Within DFT-PBE, an Ag-on-Bi substitution in half-Heusler GdPtBi (1 out of 8) is found to have a net spin magnetization integrated over the cell of 56 μB and a max. atomic spin moment m_s of 6.804 μB.
An In-on-Cd substitution (site 2 of 2) in CdZn2Se3 (P3m1) (1 out of 6) was studied in RPBE (remark: doubtful: the moment doesn't fit the electron count, so bands are partly filled on this k-mesh), where its net spin magnetization integrated over the cell equals 0.778 μB and its max. atomic spin moment m_s equals 0.186 μB.
A Pb-on-In substitution (site 2 of 2) in In2GaAl2As5 (Cm) (1 out of 6) was studied in hybrid DFT (HSE06) (remark: doubtful), where its net spin magnetization integrated over the cell equals 0.500 μB and its max. atomic spin moment m_s equals 0.053 μB.
A Cd-on-Li substitution in LiRhO2 (I4_1/amd) (1 out of 8) was studied in hybrid DFT (HSE06) (remark: doubtful), where its net spin magnetization integrated over the cell equals 0.000 μB and its max. atomic spin moment m_s equals 0.000 μB.
A neutral N vacancy defect (next to 1 Al, 2 Ga and 1 In) in In3Ga2AlN6 (Cm) (supercell size: 36 atoms) was studied in DFT-PBE (remark: doubtful), where its net spin magnetization integrated over the cell equals 0.299 μB and its max. atomic spin moment m_s equals 0.034 μB.
Within DFT-PBEsol, a neutral Sn vacancy defect in α-PbO2-type SnO2 (Pbcn) (supercell size: 48 atoms) is found to have a net spin magnetization integrated over the cell of 4 μB and a max. atomic spin moment m_s of 0.521 μB.
Within DFT-PBE, a neutral Mg vacancy (site 2 of 3) in Mg3CdZn4O8 (Pm) (32-atom cell) is found to have a net spin magnetization integrated over the cell of 2 μB and a max. atomic spin moment m_s of 0.255 μB.
Within RPBE, Fe substituting for Ge (site 1 of 2) in GeSiO4 (Pmmm) (16.7% Fe) is found to have a net spin magnetization integrated over the cell of 2 μB and a max. atomic spin moment m_s of 1.599 μB.
A neutral S antisite on the In site in InS (C2/m) ((001)-oriented, in-plane biaxial strain of +1%, supercell size 36 atoms) was studied in r2SCAN+rVV10, where its net spin magnetization integrated over the cell equals 0.980 μB and its max. atomic spin moment m_s equals 0.197 μB.
A Sb-on-Ge substitution (site 2 of 2) in GeSi2N4 (Pm) (1 out of 4) was studied in DFT-PBE, where its net spin magnetization integrated over the cell equals 1 μB and its max. atomic spin moment m_s equals 0.507 μB.
Within AM05, an O-on-N substitution in willemite-II Si3N4 (1 out of 16) (remark: doubtful) is found to have a net spin magnetization integrated over the cell of 0.291 μB and a max. atomic spin moment m_s of 0.014 μB.
A neutral Mg vacancy defect in MgZn2O3 (P3m1) (24-atom supercell under +0.75% (0001) biaxial strain ({111} of the parent cubic lattice)) was studied in DFT-PBE, where its net spin magnetization integrated over the cell equals 1.999 μB and its max. atomic spin moment m_s equals 0.356 μB.
Within DFT-PBEsol, a neutral Cd vacancy defect (site 3 of 6) in Cd3SSe2 (P3m1) (supercell size: 36 atoms) (remark: doubtful: the moment doesn't fit the electron count, so bands are partly filled on this k-mesh) is found to have a net spin magnetization integrated over the cell of 1.299 μB and a max. atomic spin moment m_s of 0.131 μB.
A Si-on-N substitution (site 4 of 4) in In3GaN4 (Pm) (6.25% Si substitution) was studied in DFT (LDA) (remark: doubtful: the moment doesn't fit the electron count, so bands are partly filled on this k-mesh), where its net spin magnetization integrated over the cell equals 0.710 μB and its max. atomic spin moment m_s equals 0.108 μB.
A neutral interstitial Cu atom in CsCl-type CsI (Pm-3m) (supercell size: 32 atoms) was studied in DFT-PBE, where its net spin magnetization integrated over the cell equals 0.999 μB and its max. atomic spin moment m_s equals 0.229 μB.
Within DFT (r2SCAN), an As-on-S substitution (site 3 of 4) in Zn3Al2S6 (R3) (1 out of 18) is found to have a net spin magnetization integrated over the cell of 1 μB and a max. atomic spin moment m_s of 0.372 μB.